DFT results

- CdZnCl$_4$ (I$\bar{4}$): HSE06@PBE calculated E$_{gap}$ 5.04 eV
- L12 AgAu3 (Pm-3m), +0.5% biaxial strain in the (001) plane: PBE+SOC calculated E$_{gap}$ 0.00 eV